Formula  Case  Functional  Remark  Surface stress f<sub>xx</sub> (x along the 5.04 Å cell edge, tensile > 0) [N/m]  Surface stress component perpendicular to the 5.04 Å axis (positive in tension) [N/m]  Absolute shear surface stress along the 5.04 Å lattice vector [N/m]
t-HfO<sub>2</sub> (110) slab in vacuum (P42/nmc, 6 cation layers)  indexed with a = 3.6 Å, b = 3.6 Å, c = 5.2 Å, coverage of 1 HF per 26 Å² on each surface  r²SCAN+rVV10  not checked against measurements; it may have no barrier to the lower form; only metastable  1.90  4.13  0.01